WC run on Mg2Cd3Se2Te3 in Cm, Sb substituting for Te (site 2 of 3), 1 in 9 (remark: doubtful: it includes the strain energy of another functional's geometry) finished: energy of substitution = 1.74 eV
DFT-HSE06 run on GaAl3As4 in Cm, B substituting for Ga (site 1 of 2), 1 in 4 finished: calculated largest energy gap near the Fermi level = 1.796 eV, calculated E_LUMO − E_HOMO = 1.796 eV; vs expt.: undoped Ga0.25Al0.75As (alloy, F-43m): band gap = 2.0 eV (300 K, indirect, Schottky barrier photoresponse)